DFT results

GW (G0W0@PBE) gives MgSiNSb in P3m1 a calculated E_g (direct) of 0.797 eV. PBE predicts that the scandium bismuth aluminum oxide ScBiAl₂O₆ in No. 164 has a direction-averaged hole mass m_h (harmonic mean) of 1.287 m0. LDA predicts that CrN in I4/mmm (+2.4% biaxial strain in the (001) plane) has a lattice strain Δd/d_0 of the (001) planes of -0.750 %. GFN1-xTB (tight binding) gives NbSi₃C₄ in No. 156 a single-crystal elastic constant C33 of 339.8 GPa, a single-crystal elastic constant C44 of 61.71 GPa, an isotropic Poisson ratio (VRH) of 0.279, a polycrystalline longitudinal elastic wave velocity v_l of 8.586 km/s, a polycrystalline transverse sound velocity of 4.750 km/s and a Debye temperature (elastic) of 690.0 K. LDA predicts that GePb₃C₄ in No. 25 has an average volume per atom of 16 Å3/atom. PBEsol predicts that the rubidium silver antimonide Rb₂AgSb in No. 63 has a maximum first-shell Ag–neighbour separation r_max of 2.674 Å. PBE+D3(BJ) predicts that rock-salt LiCl ((001) biaxial strain, ε = +2%) has a lowest zone-centre optic mode frequency (negative when imaginary) of 174.4 cm-1. optB88-vdW gives ordered Sn₀.₅Ge₀.₅Se₀.₅Te₀.₅ in No. 99 (remark: doubtful) an electron effective mass m* of 0.25 m0. r2SCAN predicts that the rubidium cadmium chromium fluoride RbCdCrF₆ in No. 74 has a maximum local spin moment of 2.860 μB. LAK gives antiperovskite Co₃GaN (lattice fixed to that of Cr₃GaN) (remark: doubtful: the run may have ended in a false, metastable or unconverged electronic or spin state) a magnetization M of 0.9 Bohr magnetons per atom. PBE+D3(BJ) predicts that Ag₂SeBr₆ in No. 225 has an electron effective mass m* of 0.25 m0. r2SCAN predicts that ordered Ge₀.₂₅Si₀.₇₅O₂ in No. 143 (pressurized to 6 GPa) has a direction-averaged hole mass m_h (harmonic mean) of 1.814 m0.